First-principles data

| compound | space group | system | method | theoretical band gap [eV] |
|---|---|---|---|---|
| monoclinic Ba2GeTe4 | P2_1/m, no. 11 | - | GAM | 0.69 |
| rhombohedral BaCu2Al | R-3m, no. 166 | (11-20) face, 12.8 Å film | WC | 0.00 |
| monoclinic Zr3VN | C2/m, no. 12 | - | GGA-PBEsol | 0.00 |
| tetragonal Ag4TeO5 | I4/m, no. 87 | (001) face, 7.8 Å film | HSE06 | 1.40 |